Simulation summary

periclase (MgO), V_Mg center, charge -1, spin 1/2, about C4v symmetry, nucleus: Mg with 6 O at 2.02 to 2.15 Å, 2.15 Å from the atom with the most spin, mean of 4 alike by DFT-HSE06 (remark: HSE06, which gave the structure, may spread the hole too far; the isotropic part lacks core polarization) => principal value of A(²⁵Mg) with the lowest magnitude 1.69 MHz, intermediate-magnitude principal value of the ²⁵Mg hyperfine tensor 2.35 MHz, largest-magnitude ²⁵Mg A-tensor eigenvalue 2.39 MHz